First-principles data

Al2SbAs (Cmmm) (1 + 1 superlattice) was studied in PBEsol, where its Vickers hardness (empirical estimate) equals 3.102 GPa, its longitudinal speed of sound in a polycrystal equals 4.678 km/s, its transverse speed of sound in a polycrystal equals 2.318 km/s and its elastic Debye temperature equals 257.5 K. SiSn (F-43m) was studied in WC, where its Vickers hardness (empirical estimate) equals 5.777 GPa, its longitudinal speed of sound in a polycrystal equals 4.998 km/s, its transverse speed of sound in a polycrystal equals 2.907 km/s and its elastic Debye temperature equals 320.4 K.